First-principles data

Q: What does LAK on r2SCAN geometries give for an O atom (neighbours Ga at 1.86 Å (which has 4 O), Ga at 1.87 Å (3 O), Ga at 1.94 Å (4 O); 3.0 Å from the defect) at an O vacancy with two H 3.0 Å away (charge +1; as H2; the missing O was bonded to 1 Ga and 2 Zn; the metals nearest to the vacant site are Ga at 1.8 Å, Zn at 2.6 Å, Zn at 2.8 Å, In at 3.1 Å and Ga at 3.7 Å) in a-InGaZnO4 (low density, 4.75 g/cc) (remark: not checked against measurements; a learned potential made the glass; the structure isn't a minimum in HSE06; this form is never the stable one in HSE06)?
A: The ¹⁷O Fermi contact term is -47.3 MHz, the principal value of A(¹⁷O) with the smallest magnitude is -35.6 MHz, the principal ¹⁷O hyperfine coupling constant of intermediate magnitude is -35.9 MHz and the largest-magnitude principal value of the ¹⁷O hyperfine tensor is -70.2 MHz.

Task: estimate the LAK on r2SCAN geometries result for an O atom (neighbours Ga at 1.80 Å (which has 3 O), Ga at 1.81 Å (4 O); 3.23 Å from the defect) at an O vacancy holding one H (charge 0; as H on metal; the missing O was bonded to 2 In, 1 Ga and 1 Zn; nearest metals In at 2.0 Å, Zn at 2.2 Å, Ga at 2.4 Å, In at 2.9 Å and Ga at 3.5 Å) in a-InGaZnO (In:Ga:Zn = 2:3:1) (remark: not checked against measurements; a learned potential made the glass; it may ionize in a larger cell; this form is never the stable one in HSE06).
Answer: ¹⁷O Fermi contact term -31.0 MHz, principal value of A(¹⁷O) with the smallest magnitude -20.3 MHz, principal ¹⁷O hyperfine coupling constant of intermediate magnitude -20.6 MHz and largest-magnitude principal value of the ¹⁷O hyperfine tensor -52.1 MHz

Task: estimate the HSE06 on r2SCAN geometries result for an O atom (neighbours Ga at 1.83 Å (which has 4 O), Zn at 1.98 Å (5 O), In at 2.12 Å (5 O); 3.23 Å from the defect) at an O vacancy holding one H (charge 0; as H on metal; the missing O was bonded to 1 In, 1 Ga and 1 Zn; nearest metals In at 1.9 Å, Ga at 1.9 Å, Zn at 2.3 Å, Ga at 3.5 Å and Ga at 3.7 Å) in a-InGaZnO (In:Ga:Zn = 1:4:1) (remark: not checked against measurements; a learned potential made the glass; it may ionize in a larger cell; this form is never the stable one in HSE06).
Answer: ¹⁷O Fermi contact term -67.7 MHz, principal value of A(¹⁷O) with the smallest magnitude -59.6 MHz, principal ¹⁷O hyperfine coupling constant of intermediate magnitude -60.2 MHz and largest-magnitude principal value of the ¹⁷O hyperfine tensor -83.1 MHz

Task: estimate the HSE06 on r2SCAN geometries result for an O atom (neighbours Ga at 1.86 Å (which has 3 O), In at 2.13 Å (6 O), In at 2.17 Å (6 O); 2.97 Å from the defect) at an O vacancy holding one H (charge 0; as H on metal; the missing O was bonded to 2 In and 1 Ga; nearest metals Ga at 2.0 Å, In at 2.0 Å, In at 2.1 Å, In at 3.7 Å and Ga at 3.7 Å) in amorphous oxide of In and Ga in the atomic ratio 1:1 (remark: not checked against measurements; a learned potential made the glass; it may ionize in a larger cell; this form is never the stable one in HSE06).
Answer: ¹⁷O Fermi contact term -74.6 MHz, principal value of A(¹⁷O) with the smallest magnitude -66.6 MHz, principal ¹⁷O hyperfine coupling constant of intermediate magnitude -67.1 MHz and largest-magnitude principal value of the ¹⁷O hyperfine tensor -90.1 MHz